First-principles data

crystal & space group & case & method & remark & result \\
\hline
LaNi$_{2}$Ge$_{2}$ & I4/mmm, No. 139 & (100) surface plane, 6.2 Å film & DFT-PBEsol & - & work function φ 3.87 eV \\
Nb$_{3}$VN$_{4}$ & P$\bar{6}$m2, No. 187 & - & WC & - & density of states within about 0.4 eV of the Fermi energy 0.292 states/eV per atom \\
CrW$_{3}$C$_{2}$N$_{2}$ & Fmm2, No. 42 & neutral chromium-on-tungsten antisite (next to 4 C and 2 N), under -2.4% of biaxial strain in the (001) plane (on the ordered crystal's own axes), 24-atom cell & DFT-PBEsol & - & density of states within about 0.4 eV of the Fermi energy 0.374 states/eV per atom \\
arsenic triselenide (As$_{2}$Se$_{3}$) & - & two-dimensional structure & DFT-PBE & - & E$_{vac}$ − E$_{VBM}$ 5.09 eV \\
InAlO3 & C2/m & - & DFT-PBEsol & - & theoretical band gap 2.47 eV \\
t-hafnium oxide & - & (100) surface plane, 14.2 Å film & DFT-PBEsol & - & E$_{vac}$ − E$_{VBM}$ 5.72 eV \\
B2 ruthenium aluminide & Pm$\bar{3}$m, No. 221 & (110) surface plane, 6.3 Å film & DFT-PBEsol & - & density of states within about 0.2 eV of the Fermi energy 0.952 states/eV per atom \\
Nb2AsP & Imm2 & Te substituting for P, 1 in 9 & PBE+rVV10L & doubtful: it includes the strain energy of another functional's geometry & substitution energy E$_{sub}$ 2.03 eV \\
Hg$_{5}$Se$_{2}$Te$_{3}$ & R3m, No. 160 & - & PET-MAD-S 1.6 (machine-learned potential) & - & c$_{44}$ 9.59 GPa \\
iron (Fe) & - & (111)-cut slab, about 8 Å thick & DFT-PBEsol & doubtful & work function φ 5.30 eV \\
AlIn3Sb3As & R3m & - & DFT (r2SCAN) & - & hole eff. mass (directional harmonic avg.) 0.210 m_0 \\
LaIn$_{3}$ & Pm$\bar{3}$m, No. 221 & neutral hydrogen interstitial defect, 32-atom cell & SCAN & - & density of states within about 0.4 eV of the Fermi energy 0.427 states/eV per atom \\
GeGaSbTe4 & R3m & - & DFT (LDA) & doubtful & density of states within about 0.2 eV of the Fermi energy 0.644 states/eV per atom \\
MoW$_{2}$S$_{6}$ & - & neutral molybdenum vacancy in a sheet, 36-atom cell & DFT-PBEsol & - & E$_{vac}$ − E$_{VBM}$ 5.59 eV \\
Pb$_{2}$GaVO$_{6}$ & P4/mmm, No. 123 & - & DFT-PBEsol & - & density of states within about 0.4 eV of the Fermi energy 0.071 states/eV per atom \\
orthorhombic magnesium germanium nitride & Pna2$_{1}$, No. 33 & (100) surface plane, 5.5 Å film & DFT (LDA) & - & mean nearest-neighbour distance 1.813 Å; separation of the film's two opposite outermost atomic planes 3.712 Å; shortest interatomic contact 1.753 Å \\
PtPdSi$_{2}$ & P2$_{1}$/m, No. 11 & gold substituting for palladium, under -3% of biaxial strain in the (010) plane (on the ordered crystal's own axes), 1 in 8 & DFT (r2SCAN) & doubtful: it includes the strain energy of another functional's geometry & substitution energy E$_{sub}$ 1.80 eV \\
Li2ClBr & P4/mmm & neutral H interstitial, 32-atom cell, from the pure elements & PET-OMat-S+D3(BJ) (machine-learned potential) & - & formation energy E$_{f}$ 2.56 eV \\
In$_{2}$AlGaO$_{6}$ & Cm, No. 8 & - & MACE-MPA-0 (machine-learned potential) & - & cell volume per atom 12.3 A^3/atom \\
TaV & P2$_{1}$/m, No. 11 & (100) surface plane, 8.3 Å film & DFT-PBE & - & mean nearest-neighbour distance 2.610 Å; separation of the film's two opposite outermost atomic planes 7.049 Å; shortest interatomic contact 2.562 Å \\
AgAuCd2Sb2 & P-4m2 & - & DFT-PBE & doubtful & density of states within about 0.4 eV of the Fermi energy 0.345 states/eV per atom \\
Zr$_{2}$GeSiO$_{8}$ & I$\bar{4}$, No. 82 & neutral zirconium vacancy (site 2 of 2), 24-atom cell & DFT-PBEsol & - & mean radial displacement of the defect's first coordination shell (positive outward) 0.199 Å; displacement d$_{max}$ of the most displaced host atom 0.577 Å \\
Au$_{3}$CuSn$_{4}$ & C2/m, No. 12 & (100) surface plane, 5.4 Å film & PBE+D3 & - & theoretical band gap 0.00 eV \\
In$_{6}$Se$_{5}$S & Cm, No. 8 & - & PBE+D3(BJ) & - & hole eff. mass (directional harmonic avg.) 0.121 m_0 \\